Calculated properties

Crystal & System & Theory & min. Ir-Ir bond distance [Å] & Longest Ir–Ir bond length [Å] & Interatomic distance of the Ir-C bond (substrate to adsorbate) [Å] \\
\hline
Ir(111), with a quarter layer of O in fcc hollows (2×2) & surface Ir atom (bonded to 9 Ir, and to C of the adsorbate; 1.1 Å below the adsorbate-free surface's top heavy atom) beside intact adsorbed (1,3-cyclohexadiene)(methylcyclopentadienyl)iridium, coverage 0.98 per nm² & r2SCAN+rVV10 & 2.72 & 2.78 & 2.11 \\